Simulation summary

Crystal & Space group & System & Method & Remark & Result \\
\hline
gaseous ZnH(OEt) & - & name: ethoxohydridozinc & binary-encounter-Bethe (BEB) theory on Hartree-Fock orbitals with an ωB97M-V threshold & not checked against measurements & total electron-impact ionization cross section at 10 eV 0.0509 Å²; total electron-impact ionization cross section at 12 eV 0.321 Å²; total electron-impact ionization cross section at 15 eV 1.17 Å²; total electron-impact ionization cross section at 20 eV 3.16 Å²; total electron-impact ionization cross section at 30 eV 6.24 Å²; total electron-impact ionization cross section at 50 eV 9.06 Å² \\
gaseous H3PO4 & - & name: phosphoric acid & ωB97X-D3(BJ) & - & zero-point energy 1.345 eV; lowest harmonic wavenumber 172 cm-1; highest harmonic wavenumber 3873 cm-1 \\
the reaction C2H4* → 2 CH2* on Al-terminated Al3Ti(110) & - & - & harmonic transition-state theory on RPBE//rev-vdW-DF2 & the reactant is unbound in this method, so this means little & log10 of the forward rate constant in s⁻¹ (200 °C) 1.8; log10 of the forward rate constant in s⁻¹ (300 °C) 3.9; log10 of the forward rate constant in s⁻¹ (400 °C) 5.4 \\
Al2O3 & R-3c & corundum lattice, sheared along [1-100] on the (0001) plane, remaining stresses kept at zero & DFT-PBEsol & the same calculation in r2SCAN missed its lab check & ideal shear strength (first peak of the true stress) 17.3 GPa \\
Si(100)-(2×1):H with one H per dimer atom & - & reaction Si-H* + MoCl5 → Si-MoCl4* + HCl, in-plane cell area 1.18 nm² & r2SCAN+rVV10 & not checked against measurements & reaction energy (from the separated reactants to the adsorbed products) -0.46 eV; reaction energy (from the separated reactants to the separated products) -0.27 eV; desorption energy of the gaseous product 0.20 eV \\
the reaction Si2H6* → 2 SiH3* on Mo(110) precovered with 10.7 O per nm² & - & 1.12 nm² cell & optB88-vdW//rev-vdW-DF2 & not checked against measurements; the layer rearranges into a higher form than its reference, and a lower one may exist; an adsorbate has partly split; an adsorbed state may be short-lived; it may split as it lands; the layer has a lower arrangement that the search missed & reaction energy (each species adsorbed separately) -1.20 eV \\
beta-Si3N4 & - & Si self-interstitial, net spin moment: 1 μB for charge +1, 0 μB for charge 0 & DFT-HSE06 & the spin is unsure & mass-weighted displacement ΔQ between the charge states (+1/0) 3.31 amu^½ Å; largest displacement of an atom between the charge states (+1/0) 0.44 Å \\
hexagonal La2O3 & - & complex of a Zn substitutional on La and a La vacancy, in the lowest-lying minimum on its diffusion path & DFT-PBEsol & the pair may not be bound; a rival form or path lies close; not checked against measurements & lowest principal value of the elastic dipole (positive if it expands the crystal) (charge -4, Fermi level at the valence band top) -2.0 eV; middle principal value of the elastic dipole (positive if it expands the crystal) (charge -4, Fermi level at the valence band top) 1.9 eV; highest principal value of the elastic dipole (positive if it expands the crystal) (charge -4, Fermi level at the valence band top) 4.6 eV \\
InGaZnO4 quenched into the amorphous state at 3 K ps⁻¹ & - & O atom (bonded to 2 In and 1 Ga; 2.97 Å from the defect) at interstitial H (charge -1; as a hydroxyl; nearest metals In at 2.3 Å, Ga at 2.5 Å, In at 2.5 Å, Ga at 2.8 Å and Zn at 3.0 Å) & DFT-r2SCAN & such values missed their lab check; a learned potential made the glass; metals trap two of the electrons, and in HSE06 such forms are almost never as stable as charge +1 & quadrupole coupling C_Q of ¹⁷O 4.86 MHz; field-gradient asymmetry η 0.69 \\
the reaction cyclo[CH(SiI2)CHCHCHCH]* → cyclo[CH(SiI)CHCHCHCH]* + I* on Ni/Si-terminated NiSi(111) & - & - & optB88-vdW//rev-vdW-DF2 & not checked against measurements & reaction energy (each species adsorbed separately) -0.26 eV \\
aqueous [TeF5]⁻ & - & distorted square pyramidal, singlet & B3LYP-D4/C-PCM with no outer waters & - & zero-point energy 22.5 kJ/mol; coordination number of Te 5 \\
CHCHCCH(ads) → CHCHCC(ads) + H(ads) on the Ru(10-15) surface & - & - & rev-vdW-DF2 & not checked against measurements & reaction energy (each species adsorbed separately) -0.25 eV \\
gaseous LaMe & - & name: methyllanthanum & ωB97M-V//ωB97X-D3(BJ) & not checked against measurements; not a one-electron transition, so may not be a spectrum's first strong band & vertical ionization energy 5.40 eV \\
W on an outer site of N in free-standing monolayer WSi2N4 & - & - & r2SCAN+rVV10 & such values missed their lab check & transition level above valence band (0/-1) 1.45 eV; transition level below conduction band (0/-1) 0.79 eV; transition level relative to the vacuum level (0/-1) -3.77 eV \\
diamond-cubic Ge & - & Al at an interstitial site, using elemental reference phases for the atomic chemical potentials & r2SCAN with HSE06 band edges & an unsure finite-size correction; a lower state may be missing; not checked against measurements & formation energy with Fermi level in mid gap 3.09 eV; most stable charge with Fermi level in mid gap 1 e \\
amorphous In-Ga-Zn oxide (In:Ga:Zn = 3:1:1) & - & O atom (bonded to 4 In; 2.79 Å from the defect) at an O vacancy (charge 0; the missing O was bonded to 3 In and 1 Ga; nearest metals In at 2.1 Å, In at 2.1 Å, Ga at 2.2 Å, In at 2.4 Å and In at 2.6 Å) & LAK on r2SCAN geometries & such values missed their lab check; a learned potential made the glass; it may ionize in a larger cell & quadrupole coupling C_Q of ¹⁷O 2.36 MHz \\
α-Ga2O3 & R-3c & Zn substitutional on Ga, q = -1, defect density 1×10²⁰ cm⁻³, RTA at 300 K, without phonon-carrier scattering & PBEsol (partly with r2SCAN force constants) + T-matrix and Boltzmann transport & the same calculation in r2SCAN missed its lab check on dopants that give free carriers; the defect's scattering is probably a little low & phonon frequency (below which 50% of the heat is carried) 2.5 THz; phonon mean free path (below which 50% of the heat is carried) 65 nm \\
AlSb & F-43m & shear displacement of 1/6[11-2] across the (111) slip plane, glide set, hole-doped to 2×10²⁰ h⁺/cm³ & DFT-r2SCAN & not checked against measurements & unstable stacking fault energy (relaxed only along the normal) 1046 mJ/m²; fraction of the slip at the energy's maximum (relaxed only along the normal) 0.5; greatest restoring stress (relaxed only along the normal) 13.33 GPa; fault energy after the whole slip (relaxed only along the normal) 26.8 mJ/m² \\
pristine (100) surface of TiN & - & reaction [C4H4N]* + Ru(tmm)(CO)3 → [C4H4N]Ru(tmm)(CO)2* + CO (Ru(tmm)(CO)3 = tricarbonyl(trimethylenemethane)ruthenium) at a full inhibitor layer of pyrrole (bound by pyrrole → C4H4N* + ½ H2; 3.9 per nm²), supercell area 1.78 nm², p_gas = 10 Pa & transition-state theory on optB88-vdW//r2SCAN+rVV10 & not checked against measurements; a higher saddle may lie on the way; from a constrained structure, not a true saddle; other bonds change too; with estimated vibrations & log10 of the net rate per site in s⁻¹, ignoring competing reactions (150 °C) -19.4; log10 of the net rate per site in s⁻¹, ignoring competing reactions (250 °C) -16.1; log10 of the net rate per site in s⁻¹, ignoring competing reactions (350 °C) -13.9 \\
amorphous multicomponent oxide with In, Ga and Zn cations in a mole ratio of 2:1:1 & - & O atom (neighbours Ga at 1.83 Å (which has 4 O), Zn at 1.92 Å (4 O), Zn at 1.98 Å (3 O); 2.83 Å from the defect) at interstitial H (charge -1; as H on metal; nearest metals Zn at 1.6 Å, In at 2.0 Å, In at 2.4 Å, Zn at 2.8 Å and Ga at 3.7 Å) & LAK on r2SCAN geometries & such values missed their lab check; a learned potential made the glass; usually not the lowest form at this charge; includes a lasting rearrangement of the glass & quadrupole coupling C_Q of ¹⁷O 5.18 MHz; field-gradient asymmetry η 0.74 \\
amorphous multicomponent oxide with In, Ga and Zn cations in a mole ratio of 2:1:2 & - & Zn atom (bonded to 4 O; 2.68 Å from the defect) at interstitial H (charge -1; as a hydroxyl; nearest metals Ga at 2.5 Å, Ga at 2.6 Å, Zn at 2.7 Å, Zn at 2.7 Å and Zn at 3.0 Å) & LAK on r2SCAN geometries & such values missed their lab check; a learned potential made the glass; it may ionize in a larger cell; metals trap two of the electrons, and in HSE06 such forms are almost never as stable as charge +1; includes a lasting rearrangement of the glass & quadrupole coupling C_Q of ⁶⁷Zn 14.3 MHz \\
gaseous LiI & - & name: lithium iodide & binary-encounter-Bethe (BEB) theory on Hartree-Fock orbitals with an ωB97M-V threshold & not checked against measurements & electron-impact ionization rate coefficient (Maxwellian electrons, kT = 2 eV) 1.3e-15 m³/s; electron-impact ionization rate coefficient (Maxwellian electrons, kT = 3 eV) 7.2e-15 m³/s; electron-impact ionization rate coefficient (Maxwellian electrons, kT = 5 eV) 3.1e-14 m³/s; electron-impact ionization rate coefficient (Maxwellian electrons, kT = 10 eV) 1.1e-13 m³/s \\
a free-standing (111) film of 3 cation layers cut from polar orthorhombic (Pca21) HfO2 & - & polar axis c, with 4 H2O taken up on each face per 45 Å² cell & HSE06 on r2SCAN+rVV10 geometries & not checked against measurements; some molecules are loosely bound and turn easily; sensitive to the arrangement of H & vacuum level at the polarization's positive face minus that at its negative face -2.55 eV; change in ionisation energy from the bare film (from the bulk band edge, mean of both faces) -0.63 eV \\
ZrCo3B2 & R-3m & r²SCAN geometry & DFT-HSE06 & - & mean Fermi velocity 5.21 ×10⁵ m/s \\